Simulation summary

[HSE06] (001)-oriented SrH4N2 surface (No. 141), 10.9 Å thin film: ionization potential = 4.75 eV